Computed values

| crystal | space group | system | method | remark | energy relative to the ferromagnetic start [meV per Ni atom] |
|---|---|---|---|---|---|
| Pd6NiAu | P4/mmm | no spin | WC | doubtful: it includes the strain energy of another functional's geometry | 75.44 |
| NiNbGe<sub>2</sub> | #129 | spin polarization neglected | LDA | - | 0.00 |
| Sr<sub>2</sub>NiO<sub>4</sub> | #139 | spin polarization neglected | LDA | doubtful: it includes the strain energy of another functional's geometry | 11.40 |
| Pt<sub>4</sub>Ni<sub>3</sub> | #146 | spin polarization neglected | BLYP | doubtful: it includes the strain energy of another functional's geometry | 101.0 |